Calculated properties

According to DFT (r2SCAN), Mn4Pd3Ni (P4/mmm) has an electronic DOS in a window of about ±0.2 eV centered on the Fermi energy of 0.280 states/eV per atom, a spin polarisation in the vicinity of the Fermi level of -11.36 % and a largest atomic spin magnetic moment of 4.226 Bohr magnetons.
According to optPBE-vdW, Ni2Ge (P63/mmc) has an electronic DOS in a window of about ±0.2 eV centered on the Fermi energy of 0.645 states/eV per atom.
According to DFT (r2SCAN), YPdZnGa2 (I-4m2, no. 119) has an electronic DOS in a window of about ±0.2 eV centered on the Fermi energy of 0.493 states/eV per atom, a Drude ħω_p (rms average over x, y and z) of 5.743 eV, an in-plane Drude plasma frequency of 5.501 eV, an intraband plasma energy for polarisation parallel to the c axis of 6.199 eV, a product of resistivity and electron mean free path, averaged over directions of 11.20 10⁻¹⁶ Ω m² and a basal-plane resistivity scaling figure of merit (ρ_0λ) of 12.04 10⁻¹⁶ Ω m².
At the rVV10 level, Hf3S3Se2Te (P3m1, no. 156) (under biaxial strain of +2.25% in the (0001) plane, other dimensions fixed) shows an electronic DOS in a window of about ±0.2 eV centered on the Fermi energy of 0.186 states/eV per atom, a strain energy of 10.38 meV per atom and a mean in-plane normal stress in the tension-positive convention of 2.871 GPa.
At the hybrid DFT (HSE06) level, tantalum nitride (P-62m, no. 189) (at p = 4 GPa) shows an electronic DOS in a window of about ±0.2 eV centered on the Fermi energy of 0.066 states/eV per atom.
According to DFT-PBEsol, Ti6InSn (P-6m2) has an electronic DOS in a window of about ±0.2 eV centered on the Fermi energy of 0.922 states/eV per atom, an isotropic shear modulus μ (Hill approximation) of 32.90 GPa, a VRH-averaged elastic modulus E of 90.56 GPa, an elastic tensor component C11 of 164.5 GPa, an elastic tensor component C12 of 121.0 GPa and an elastic tensor component C13 of 74.25 GPa.
At the rMS-RPBEl level, TaVIr2 (I-4m2, no. 119) (keeping the TaCoIr2 lattice) shows an electronic DOS in a window of about ±0.2 eV centered on the Fermi energy of 0.777 states/eV per atom and a mean magnitude of the group velocity on the Fermi surface of 3.604 10⁵ m/s.
At the HISS level, SrRhNi (Imma, no. 74) shows an electronic DOS in a window of about ±0.2 eV centered on the Fermi energy of 0.458 states/eV per atom.
At the WC level, BiTe (Fm-3m) shows an electronic DOS in a window of about ±0.2 eV centered on the Fermi energy of 0.821 states/eV per atom and a mean magnitude of the group velocity on the Fermi surface of 11.54 10⁵ m/s.
According to DFT-PBEsol, CuPt2NiAl4 (Cmmm, no. 65) has an electronic DOS in a window of about ±0.2 eV centered on the Fermi energy of 0.294 states/eV per atom.
At the DFT (r2SCAN) level, TiRuW2N4 (Pmm2, no. 25) shows an electronic DOS in a window of about ±0.2 eV centered on the Fermi energy of 0.418 states/eV per atom.
According to N12, In2BNAs2 (P3m1, no. 156) has an electronic DOS in a window of about ±0.2 eV centered on the Fermi energy of 0.124 states/eV per atom.
According to optB88-vdW, Zr2PtPd (Amm2, no. 38) has an electronic DOS in a window of about ±0.2 eV centered on the Fermi energy of 0.539 states/eV per atom and a mean magnitude of the group velocity on the Fermi surface of 3.606 10⁵ m/s.
At the BLYP level, HfZrSbN (P-6m2, no. 187) shows an electronic DOS in a window of about ±0.2 eV centered on the Fermi energy of 0.403 states/eV per atom.
At the DFT (r2SCAN) level, BaSrRhGe (R3m, no. 160) shows an electronic DOS in a window of about ±0.2 eV centered on the Fermi energy of 1.003 states/eV per atom, a mean magnitude of the group velocity on the Fermi surface of 2.239 10⁵ m/s, a Drude ħω_p (rms average over x, y and z) of 3.340 eV, an in-plane Drude plasma frequency of 4.040 eV, an intraband plasma energy for polarisation parallel to the c axis of 0.907 eV and a product of resistivity and electron mean free path, averaged over directions of 18.88 10⁻¹⁶ Ω m².
At the DFT-PBEsol level, MoW3 (P2/m, no. 10) (keeping the TiW3 lattice) shows an electronic DOS in a window of about ±0.2 eV centered on the Fermi energy of 0.488 states/eV per atom, a mean magnitude of the group velocity on the Fermi surface of 7.465 10⁵ m/s, a Drude ħω_p (rms average over x, y and z) of 7.841 eV and a product of resistivity and electron mean free path, averaged over directions of 7.494 10⁻¹⁶ Ω m².
At the DFT (LDA) level, MgSc2Sn (P4/mmm) shows an electronic DOS in a window of about ±0.2 eV centered on the Fermi energy of 1.045 states/eV per atom and a mean magnitude of the group velocity on the Fermi surface of 2.640 10⁵ m/s.
At the DFT (LDA) level, InAlSi2 (P4/mmm, no. 123) shows an electronic DOS in a window of about ±0.2 eV centered on the Fermi energy of 0.452 states/eV per atom and a mean magnitude of the group velocity on the Fermi surface of 9.876 10⁵ m/s.
At the BLYP level, PtAu5 (Cmmm) shows an electronic DOS in a window of about ±0.2 eV centered on the Fermi energy of 0.307 states/eV per atom.
At the DFT-PBEsol level, SrCaGa2 (Amm2) shows an electronic DOS in a window of about ±0.2 eV centered on the Fermi energy of 0.540 states/eV per atom, a mean magnitude of the group velocity on the Fermi surface of 4.623 10⁵ m/s, an isotropic shear modulus μ (Hill approximation) of 21.90 GPa, a VRH-averaged elastic modulus E of 54.01 GPa, a Drude ħω_p (rms average over x, y and z) of 3.792 eV and a product of resistivity and electron mean free path, averaged over directions of 19.70 10⁻¹⁶ Ω m².
According to r2SCAN-L, SrNiCuAl (R3m, no. 160) has an electronic DOS in a window of about ±0.2 eV centered on the Fermi energy of 0.552 states/eV per atom and a mean magnitude of the group velocity on the Fermi surface of 5.515 10⁵ m/s.
According to r2SCAN+D3(BJ), Cd2Ag3 (Immm, no. 71) (uniaxial ε_[001] = -4.5%, ε_⊥ = 0) has an electronic DOS in a window of about ±0.2 eV centered on the Fermi energy of 0.265 states/eV per atom.
At the hybrid DFT (HSE06) level, CaGe (Cmcm, no. 63) ((001) biaxial strain, ε = -3%) shows an electronic DOS in a window of about ±0.2 eV centered on the Fermi energy of 0.258 states/eV per atom, a mean magnitude of the group velocity on the Fermi surface of 4.458 10⁵ m/s, a strain energy of 16.65 meV per atom and a mean in-plane normal stress in the tension-positive convention of -3.808 GPa.
At the r2SCAN-L level, HfCuIn (P63/mmc, no. 194) shows an electronic DOS in a window of about ±0.2 eV centered on the Fermi energy of 0.749 states/eV per atom.
According to HISS, A15 trimolybdenum silicide has an electronic DOS in a window of about ±0.2 eV centered on the Fermi energy of 0.342 states/eV per atom.
According to HSE12s, Ta2Nb2CN (Imm2, no. 44) has an electronic DOS in a window of about ±0.2 eV centered on the Fermi energy of 0.663 states/eV per atom.
According to PBEsol+D3(BJ), In3GaS4Te2 (Cm, no. 8) has an electronic DOS in a window of about ±0.2 eV centered on the Fermi energy of 0.086 states/eV per atom.
According to DFT-PBEsol, La2Ni3Ge (P-6m2, no. 187) ((0001) biaxial strain, ε = +0.5%) has an electronic DOS in a window of about ±0.2 eV centered on the Fermi energy of 0.676 states/eV per atom, a strain energy of 0.544 meV per atom and a mean in-plane normal stress in the tension-positive convention of 0.859 GPa.
According to hybrid DFT (HSE06), dibarium nitride (P4/nmm, no. 129) (keeping the Ba2O lattice) has an electronic DOS in a window of about ±0.2 eV centered on the Fermi energy of 0.417 states/eV per atom.
At the hybrid DFT (HSE06) level, Mg2GaSi (Amm2, no. 38) shows an electronic DOS in a window of about ±0.2 eV centered on the Fermi energy of 0.158 states/eV per atom and a mean magnitude of the group velocity on the Fermi surface of 10.32 10⁵ m/s.
According to DFT (LDA), Ta3W2N5 (P-6m2, no. 187) has an electronic DOS in a window of about ±0.2 eV centered on the Fermi energy of 0.366 states/eV per atom.
At the DFT-PBEsol level, NbRuSi (P4/nmm, no. 129) (keeping the NbCoSi lattice) shows an electronic DOS in a window of about ±0.2 eV centered on the Fermi energy of 0.674 states/eV per atom, a Drude ħω_p (rms average over x, y and z) of 4.666 eV, an in-plane Drude plasma frequency of 5.328 eV, an intraband plasma energy for polarisation parallel to the c axis of 2.920 eV, a product of resistivity and electron mean free path, averaged over directions of 9.829 10⁻¹⁶ Ω m² and a basal-plane resistivity scaling figure of merit (ρ_0λ) of 7.994 10⁻¹⁶ Ω m².